Simulation summary

bare Cu(111) substrate, ordered monolayer of the phosphonic acid C6H7O3P (R-PO(OH)2 → RPO3* + H2, R = phenyl), 5.21 molecules per nm², 2 per cell by rev-vdW-DF2 (remark: this kind of calculation missed its lab check; such tilts were far too large; includes a rearrangement of the surface; without spin, though the layer may be magnetic) -> tail tilt ⟨θ⟩ from the surface normal 17 deg
hydroxylated α-Al2O3(0001) (15.3 bridging OH/nm²), ordered monolayer of the aminosilane C8H21NSi (O-H* + R-SiMe2(NMe2) → O-SiMe2R* + HNMe2, R = butyl), 2.04 molecules per nm², 2 per cell by rev-vdW-DF2 (remark: this kind of calculation missed its lab check; such tilts were far too large) -> tail tilt ⟨θ⟩ from the surface normal 50.5 deg
bare Au(111) substrate, ordered monolayer of the carboxylic acid C19H38O2 (R-COOH → RCOO* + ½ H2, R = octadecyl), 5.49 molecules per nm², 2 per cell by rev-vdW-DF2 (remark: this kind of calculation missed its lab check; such tilts were far too large; without the herringbone reconstruction) -> tail tilt ⟨θ⟩ from the surface normal 28 deg
clean monoclinic HfO2(001), ordered monolayer of the carboxylic acid C12H24O2 (R-COOH → RCOO* + H*, R = undecyl, H* on a surface anion), 2.53 molecules per nm², 2 per cell by rev-vdW-DF2 (remark: this kind of calculation missed its lab check; such tilts were far too large; includes a rearrangement of the surface) -> tail tilt ⟨θ⟩ from the surface normal 64 deg